DFT results

With r2SCAN, we obtain for CaBi2TiO6 in #146 a static dielectric constant of 35.
With r2SCAN, we obtain for wurtzite-derived Mg2SbN3 a static dielectric constant of 9.
Calculations on CaHfGe2O7 in #5 with r2SCAN yield a static dielectric constant of 17.
With r²SCAN and r²SCAN+rVV10, we obtain for GeTe2 in #122 a static dielectric constant of 15.
Calculations on TiAs2O7 in #14 with r2SCAN yield a static dielectric constant of 13.
With r²SCAN+U and HSE06, we obtain for MnSiF6 in #148 a static dielectric constant of 5.
Calculations on ZnTeO3 in #61 with r2SCAN yield a static dielectric constant of 12.
With r²SCAN and r²SCAN+rVV10, we obtain for VF5 in #62 a static dielectric constant of 12.
Calculations on CoPdF6 in #148 with r²SCAN+U and HSE06 yield a static dielectric constant of 6.
With r²SCAN+U and HSE06, we obtain for PbCo3(P2O7)2 in #14 a static dielectric constant of 12.
Calculations on Ta2Pt3S8 in #55 with r2SCAN yield a static dielectric constant of 12.
With r²SCAN and r²SCAN+rVV10, we obtain for Ba2SnTe2S2 in #11 a static dielectric constant of 13.
Calculations on Rb6HgSe4 in P63mc with r²SCAN and r²SCAN+rVV10 yield a static dielectric constant of 7.
Calculations on KLaS2 in #166 with r²SCAN and r²SCAN+rVV10 yield a static dielectric constant of 12.
With r²SCAN+U and HSE06, we obtain for CdVO3 in #62 a static dielectric constant of 10.
Calculations on BeP2 in #92 with r2SCAN yield a static dielectric constant of 9.